RuAl2 (001) [Fddd]/BaMg2Sb2 (0001) [P-3m1]; r²SCAN+rVV10; W_sep 1.62 J m-2; minimum interfacial distance 2.69 Å; interface dipole (ID) 1.38 eV
SrAg5 (10-10) [P6/mmm]/tin monosulfide (100) [Pnma]; r²SCAN+rVV10 (remark: this method failed a lab check: work of separation); W_sep 0.93 J m-2
tellurium dioxide (110) [P41212]/strontium uranate (01-12) [R-3m]; r²SCAN+rVV10; W_sep 0.60 J m-2; minimum interfacial distance 1.95 Å; interface dipole (ID) 1.09 eV
Fm-3m TaN(100) on Pmn21 Cu2HgSiS4(010); r²SCAN+rVV10 (remark: this method failed a lab check: work of separation); W_sep 1.34 J m-2
silver (111) [Fm-3m]/germanium difluoride (101) [P212121]; r²SCAN+rVV10 (remark: this method failed a lab check: work of separation); W_sep 0.47 J m-2
Pmn21 Ag3PS4(010) on Cmcm La3TaO7(110); r²SCAN+rVV10; W_sep 0.87 J m-2; minimum interfacial distance 2.11 Å; interface dipole (ID) 2.01 eV
Al5C3N (0001) [P63/mmc]/gallium antimonide (111)A [F-43m]; r²SCAN+rVV10; W_sep 0.61 J m-2; minimum interfacial distance 2.37 Å; interface dipole (ID) -1.12 eV
yttrium tantalate (11-1) [P2/c]/hafnium oxide (11-1) [P21/c]; r²SCAN+rVV10; W_sep 2.12 J m-2; minimum interfacial distance 1.93 Å; interface dipole (ID) -0.11 eV